- calcium mercury titanium oxide CaHgTi<sub>2</sub>O<sub>6</sub> (space group I-42m): Meep, on r²SCAN with the gap of HSE06 flat-lens zone efficiency η under 633 nm illumination 62 %